{"formula": "CsPt2Te3 (cesium platinum telluride)", "sg": "P-3m1", "case": "(0001) slab", "xc": "r2SCAN+rVV10", "ionization energy [eV]": 3.4}
{"formula": "(1 1 0)-oriented beta-silicon triboride surface", "xc": "r2SCAN", "ionization energy [eV]": 5.1}
{"formula": "Rh4Hf3Te4 (rhodium hafnium telluride)", "sg": "P-43m", "case": "(3 1 0) slab", "xc": "r2SCAN", "ionization energy [eV]": 4.1}
{"formula": "CuInSi2P4", "sg": "I-42m", "case": "(102) surface", "xc": "r2SCAN+rVV10", "ionization energy [eV]": 5.1}
{"formula": "(H3O)UO2(HSeO3)(SeO4)", "sg": "P21/c", "case": "(10-2) surface", "xc": "r2SCAN+D4", "ionization energy [eV]": 7.9}
{"formula": "(1 1 0)-oriented chalcopyrite zinc silicon arsenide surface", "xc": "r2SCAN", "ionization energy [eV]": 5.4}
{"formula": "K3BiTe3 (potassium bismuth telluride)", "sg": "P213", "case": "(1 0 0) slab", "xc": "r2SCAN+rVV10", "ionization energy [eV]": 4.4}
{"formula": "UO2(SeO3)", "sg": "P21/m", "case": "(100) surface", "xc": "r2SCAN+D4", "ionization energy [eV]": 7.3}
{"formula": "(1 3 -1)-oriented AgAu2Sc2InO6 surface", "sg": "C2/m", "xc": "r2SCAN", "ionization energy [eV]": 5.3}
{"formula": "(1 1 1)-oriented elpasolite Cs2KAlF6 surface", "xc": "r2SCAN", "ionization energy [eV]": 5.8}
{"formula": "(2-1-14)-oriented NaLiHfZr3N6 surface", "sg": "P3112", "xc": "PBEsol", "ionization energy [eV]": 4.0}
{"formula": "NaNdSe2 (sodium neodymium selenide)", "sg": "R-3m", "case": "(10-14) slab", "xc": "r2SCAN+rVV10", "remark": "4f levels left out", "ionization energy [eV]": 5.2}
{"formula": "NaY2F7 (sodium yttrium fluoride)", "sg": "R-3m", "case": "(01-12) slab", "xc": "r2SCAN", "ionization energy [eV]": 9.1}
{"formula": "Cu13O7", "sg": "P-1", "case": "(001) surface", "xc": "r2SCAN+U+rVV10", "ionization energy [eV]": 6.1}
{"formula": "Tl8HfMo6O24", "sg": "C2/m", "case": "(001) surface", "xc": "r2SCAN", "ionization energy [eV]": 6.1}
{"formula": "MgSc8(SH)6Se2S8", "sg": "C2", "case": "(001) surface", "xc": "r2SCAN", "ionization energy [eV]": 6.5}
{"formula": "CsCu2VSe4 (cesium copper vanadium selenide)", "sg": "Ama2", "case": "(0 1 0) slab", "xc": "r2SCAN", "ionization energy [eV]": 4.0}
{"formula": "Mg2AlO2(BO3)", "sg": "Pbam", "case": "(2 0 1) slab", "xc": "r2SCAN+rVV10", "ionization energy [eV]": 5.5}
{"formula": "TiTaO4 (titanium tantalum oxide)", "sg": "P2/m", "case": "(0 0 1) slab", "xc": "r2SCAN+rVV10", "ionization energy [eV]": 4.8}
{"formula": "La2MoO6 (lanthanum molybdenum oxide)", "sg": "I41/acd", "case": "(1 1 6) slab", "xc": "r2SCAN", "ionization energy [eV]": 6.3}
{"formula": "PbCdI4 (lead cadmium iodide)", "sg": "P21/c", "case": "(0 1 1) slab", "xc": "r2SCAN+rVV10", "ionization energy [eV]": 6.4}
{"formula": "Ir2Te3Se3", "sg": "Fdd2", "case": "(100) surface", "xc": "r2SCAN+rVV10", "ionization energy [eV]": 4.7}
{"formula": "NbAsO4", "sg": "P21/c", "case": "(100) surface", "xc": "r2SCAN+rVV10", "ionization energy [eV]": 7.3}
{"formula": "famatinite (Cu3SbS4)", "case": "(0 0 1) slab", "xc": "r2SCAN+rVV10", "ionization energy [eV]": 5.0}
{"formula": "(1 0 1)-oriented zirconium molybdate surface", "sg": "P4/nnc", "xc": "r2SCAN", "ionization energy [eV]": 9.0}
{"formula": "(1 0 0)-oriented ordered In0.2Al0.8N surface", "sg": "P21", "xc": "r2SCAN", "ionization energy [eV]": 5.4}
{"formula": "(0 1 0)-oriented lanthanum vanadate surface", "sg": "Cmce", "xc": "r2SCAN", "ionization energy [eV]": 7.2}
{"formula": "2H-MoTe2", "sg": "P63/mmc", "case": "(0001) surface", "xc": "r2SCAN+D4", "ionization energy [eV]": 5.0, "observed": "ionisation energy = 4.9 eV ((0001) face, photoemission)"}
{"formula": "LiNdS2", "sg": "R-3m", "case": "(0001) surface", "xc": "r2SCAN+rVV10", "remark": "4f levels left out", "ionization energy [eV]": 5.1}
{"formula": "(01-15)-oriented Y2Mg2Si2Te surface", "sg": "R-3m", "xc": "r2SCAN+rVV10", "ionization energy [eV]": 3.9}
{"formula": "(0 0 1)-oriented scheelite-type zirconium germanate surface", "xc": "r2SCAN", "ionization energy [eV]": 7.8}
{"formula": "CaSnN2 (calcium tin nitride)", "sg": "R-3m", "case": "(10-14) slab", "xc": "r2SCAN+rVV10", "ionization energy [eV]": 4.1}